[LDA] Cd3PbTe4 (Pmm2): formation enthalpy = -0.26 eV atom⁻¹
[r2SCAN] Ta₂HfO₇ (Pa3̄, #205): formation enthalpy = -3.18 eV atom⁻¹
[r2SCAN] CuAgAu₂ (Cmmm, #65): formation enthalpy = -0.02 eV atom⁻¹
[r2SCAN+SOC] Ga₃PdIr₂ (P4/mmm, #123): formation enthalpy = -0.47 eV atom⁻¹